## bare TiN(100) versus amorphous Si3N4 with 4.3 NH2 and 4.3 NH per nm², initial uptake of tricarbonyl(2,3-dimethylbutadiene)ruthenium after the inhibitor trimethoxy(propyl)silane (100 Pa; a full layer wherever it stays), precursor at 10 Pa
transition-state theory on optB88-vdW//r2SCAN+rVV10 (no better than guessing on published processes) results
remark: r2SCAN+rVV10 missed its lab check on sticking probabilities; first steps on ideal surfaces, not a film's selectivity; one patch of a glass that a learned potential made; the limits are for a further step that takes 1 s or no time; the slab has a lower form; this approach missed its lab check on selectivity
lower limit of lg(r_TiN(100)/r_Si3N4) at 150 °C: -7.1
upper bound of the log10 uptake-rate ratio of TiN(100) to Si3N4 at 150 °C: -2.1